Simulation summary

Calculations on the Ta interstitial (Ta_i) in diamond cubic Si (charge 0, spin 1/2, about C3v symmetry, nucleus: Si with 4 Si at 2.35 to 2.36 Å, 6.09 Å from the atom with the most spin, mean of 6 alike) with PBEsol on HSE06 geometries (remark: sensitive to the k-mesh; the isotropic part lacks core polarization) yield an isotropic part of the ²⁹Si hyperfine tensor of -6.82 MHz and an axial component b of the ²⁹Si hyperfine tensor (A∥ = a + 2b) of -0.57 MHz. With DD-PBE0 on HSE06 geometries, we obtain for a vacancy of N next to interstitial H in beta-Si3N4 (space group P63/m) (charge +1, spin 1/2, on the N site with 3 Si at a mean 1.73 Å, about Cs symmetry, nucleus: Si with 3 N at 1.69 to 1.71 Å, 3.1 Å from the atom with the most spin) (remark: this charge is never the stable one; the isotropic part lacks core polarization) an isotropic part of the ²⁹Si hyperfine tensor of -214 MHz and an axial component b of the ²⁹Si hyperfine tensor (A∥ = a + 2b) of -19.5 MHz.